Simulation summary

Compound	Symmetry	System	Functional	Result
niobium cobalt germanide NbCoGe	No. 62	(010) surface plane, thickness t = 5.6 Å	HSE06	vacuum work function 4.58 eV
intermetallic Nb6MnRh	No. 200	neutral Rh vacancy defect, 32 atoms per supercell	HISS	mean density of states in a window of roughly ±0.4 eV centred on EF 0.656 states/eV per atom